The etch step (*O)3Si(CH3) + Cl(g) → (*O)3Si(CH2•) + HCl(g) (Cl• taking H) on α-cristobalite SiO2(101) surface with 4.9 single silanols/nm² (1.63 nm² slab model) was studied in HSE06-D3(BJ)//r2SCAN+rVV10 with a ωB97M-V cluster correction (remark: r2SCAN+rVV10 missed its lab check on barriers; semilocal DFT tends to lower or remove radicals' barriers), where its barrier height ΔE‡ above the adsorbed pre-reaction complex equals 0.06 eV and its overall energy barrier (largest increase from any state to a subsequent one, including desorption) equals 0.26 eV.